DFT results

[DFT (r2SCAN)] InGaZnO₄ (amorphous, low density, 5.53 g/cm³), Ga atom (bonded to 4 O; 3.43 Å from the defect) at interstitial H (charge -1; as H on metal; nearest metals Ga at 1.7 Å, Ga at 2.0 Å, Zn at 2.9 Å, Ga at 2.9 Å and Ga at 3.4 Å) (remark: such values missed their lab check; a learned potential made the glass; usually not the lowest form at this charge; includes a lasting rearrangement of the glass): ⁷¹Ga quadrupole coupling C_Q (eQV_zz/h) = 15.3 MHz, electric field gradient asymmetry parameter = 0.57